* monoclinic HfO2, Co_{i}, charge +3, spin 1, about Ci symmetry, nucleus: Hf with 7 O at 2.01 to 2.30 Å, 4.72 Å from the atom with the most spin, mean of 2 alike: HSE06 (remark: hardly checked against measurements for such a metal; the isotropic part lacks core polarization) ¹⁷⁷Hf Fermi contact hyperfine interaction 0.95 MHz, dipolar ¹⁷⁷Hf hyperfine coupling constant T (A∥ = a_iso + 2T) 0.34 MHz